First-principles data

Q: What does HSEsol give for BaCa₂Mg (C2/m, monoclinic)?
A: The density of states within about 0.4 eV of the Fermi level is 0.904 states/eV per atom.

Task: estimate the MS-B86bl result for a Ti-on-Hf substitution in Hf₂Ge (I4/mcm, tetragonal) (1 out of 16).
Answer: density of states within about 0.4 eV of the Fermi level 0.448 states/eV per atom

Q: What does HSE06 give for Hf2Ir6B (Fm-3m)?
A: The density of states within about 0.4 eV of the Fermi level is 0.274 states/eV per atom.

Task: estimate the HSE06 result for a neutral Zn vacancy (site 5 of 6) in Mg₃Zn₈Ga (Cm, monoclinic) (cell size N_atoms = 36).
Answer: density of states within about 0.4 eV of the Fermi level 0.247 states/eV per atom

Q: What does optB88-vdW give for Hf₃N (P6₃22, hexagonal)?
A: The density of states within about 0.4 eV of the Fermi level is 0.564 states/eV per atom.

Q: What does r2SCAN give for Hf4Ni3Au (Pm)?
A: The density of states within about 0.4 eV of the Fermi level is 0.634 states/eV per atom.

Q: What does BEEF-vdW give for neutral He at an interstitial site in lanthanum titanium trioxide (R3̄c, rhombohedral) (cell size N_atoms = 30)?
A: The density of states within about 0.4 eV of the Fermi level is 0.504 states/eV per atom.

Q: What does PBEsol give for a neutral Nb-on-Sr antisite (site 2 of 2) in Sr3NbFe2O9 (P-3m1) (45-atom cell)?
A: The density of states within about 0.4 eV of the Fermi level is 0.238 states/eV per atom, the spin polarisation near the Fermi level is -88.29 %, the net spin moment of the cell is 18 μB and the largest spin moment on one atom is 3.337 μB.